Computed values

Task: estimate the r2SCAN+rVV10 result for Nd-doped, O-deficient tetragonal Hf0.5Zr0.5O2 (P42/nmc) with Nd on 12.5% of cation sites and compensating vacancies on 3.12% of O sites (σ = 0, single SQS configuration, Hf14Zr14Nd4O62).
Answer: mean Bader charge of Nd 2.22 e, mean Bader charge of Hf 2.73 e, mean Bader charge of Zr 2.69 e and mean Bader charge of O -1.37 e

Task: estimate the LAK + Landauer transport result for the N-doped Σ9 (114)[1-10] symmetric tilt grain boundary in bcc Mo (interstitial solute, N/A = 2.37 nm⁻²) (remark: the same calculation in r2SCAN missed its lab check on pure metals' clean boundaries; may not be converged).
Answer: specific resistance added to the clean boundary's 0.086 fΩ m², specific resistance 1.04 fΩ m², mean electron reflection probability 55.3 % and Landauer conductance per area 0.5303 ×10¹⁵ S/m²

Q: What does ωB97M-V/SMD//B3LYP-D4 give for the third intermediate in the aqueous cleavage of the Si-O bond of SiF-O at a corner of the cage Si4O6, whose other corners bear H (a cluster model of SiO2) by H3PO4 (3 further explicit waters, etchant at 1 mol/L, associative path; at this point: adduct)?
A: The Si-O Wiberg bond order (bond to the leaving group) is 0.40, the intrinsic atomic orbital charge on the central Si is 1.87 e and the intrinsic atomic orbital charge on the leaving O is -0.85 e.

Q: What does r2SCAN+rVV10 give for the added Zn atom (originally bonded to 5 F) carrying 2 CH3 (the surface has 2 F fewer) on ZnF2(110) with one added ZnF2 unit (1.65 nm² cell) (remark: a state may be metastable)?
A: The Bader charge of the Zn atom is 0.91 e, the total Bader charge of the ligands is -0.69 e, the outward displacement of the Zn atom is 0.37 Å and the number of the Zn atom's remaining bonds to the surface is 0.0.

Q: What does transition-state theory on r2SCAN+rVV10 give for the reaction [C6H4N3]* + HfCl4 → Cl* + [C6H4N3]HfCl3 at a full inhibitor layer of benzotriazole (bound by benzotriazole + NH2* → C6H4N3* + NH3; 3.4 per nm²) on amorphous Si3N4 with 4.3 NH2 and 4.3 NH per nm² (1.16 nm² cell, gas at 10 Pa) (remark: not checked against measurements; its edge-sharing tetrahedra may be unusually reactive; one patch of a glass that a learned potential made; the slab has a lower form; with estimated vibrations)?
A: The log10 of the net rate per site in s⁻¹, ignoring competing reactions (150 °C) is -16.9, the log10 of the net rate per site in s⁻¹, ignoring competing reactions (250 °C) is -14.0 and the log10 of the net rate per site in s⁻¹, ignoring competing reactions (350 °C) is -12.0.

Task: estimate the DD-PBE0 + transition-state theory with r2SCAN prefactors result for H interstitial in amorphous Ga2O3 (180-atom supercell, sample 1) (remark: a learned potential made the glass; the activation energy is too high, to judge by measurements).
Answer: activation energy of the defect's diffusivity (charge +1, 100 to 400 °C) 1.52 eV and log10 of the diffusivity's Arrhenius prefactor in cm²/s (charge +1, 100 to 400 °C) -0.2

Q: What does transition-state theory on PBE0-D3(BJ) give for the gas-phase reaction Ti(C5Me5)Et3 → Ti(C5Me5)HEt2 + C2H4 (remark: not checked against measurements)?
A: The log10 of the high-pressure rate constant in s⁻¹ (200 °C) is -3.4, the log10 of the high-pressure rate constant in s⁻¹ (300 °C) is -0.5 and the log10 of the high-pressure rate constant in s⁻¹ (400 °C) is 1.5.

Q: What does PBEsol on HSE06 geometries give for a vacancy of Zn next to interstitial H in InGaZnO4 (P2/m) (Ga and Zn ordered in rows, charge 0, spin 1/2, about C1 symmetry, nucleus: O with 1 Ga at 1.94 Å and 3 In at 2.21 to 2.23 Å, 2.67 Å from the atom with the most spin) (remark: this charge is never the stable one)?
A: The isotropic ¹⁷O hyperfine coupling a is -0.66 MHz, the axial ¹⁷O hyperfine coupling b (A∥ = a + 2b) is -7.21 MHz, the quadrupole coupling eQVzz/h of ¹⁷O is -1.23 MHz and the net spin on the atom (in its Voronoi cell) is 0.043 electrons.

Q: What does DD-RSH-CAM give for Ni_{Be} in wurtzite BeO (remark: less sure for a partly filled d or f shell; the host's gap may be too wide; this method missed its lab check)?
A: The transition level above valence band (+1/0) is 3.08 eV, the transition level below conduction band (+1/0) is 8.59 eV, the transition level above valence band (0/-1) is 8.23 eV, the transition level below conduction band (0/-1) is 3.45 eV, the transition level above valence band (-1/-2) is 10.85 eV and the transition level below conduction band (-1/-2) is 0.82 eV.

Q: What does HSE06 ΔSCF give for an O atom (bonded to 3 Al at 1.78 to 1.82 Å; 2.9 Å from the defect's centre; 1.5 Å into the amorphous Al2O3 from the interface) at an O vacancy with added N (charge 0; spin moment 1 μB; 0.6 Å into the amorphous InGaZnO4 from the interface) in a stack of a-Al2O3-coated a-InGaZnO4 (remark: atoms' shifts narrowly missed their lab check; one small model of the interface; the mean of any spin-split line; the band offset between the layers probably has the wrong sign)?
A: The core-level O 1s binding-energy shift (relative to the mean line inside the amorphous InGaZnO4 without the defect) is 1.16 eV.

Q: What does rev-vdW-DF2 give for OH on Rh(211) (1.07 nm² of surface per periodic cell) (remark: at best metastable in rev-vdW-DF2)?
A: The mean formation energy per adsorbate (9.4 per nm², against H2O(g) and H2(g)) is -0.22 eV.

Task: estimate the RPBE result for a single Ru adatom on Cu(100) with Ru in a quarter of its top layer (remark: not checked against measurements; the program warned about an electronic state; the slab's magnetism may be an artefact; the added element's arrangement is assumed).
Answer: hopping diffusion barrier in the easiest direction 1.013 eV